Computed values

Task: estimate the PET-OMAD-S (machine-learned potential) result for strontium gallium phosphide (Sr<sub>6</sub>GaP<sub>5</sub>) (P6<sub>3</sub>/mcm, No. 193).
Answer: formation energy -1.03 eV per atom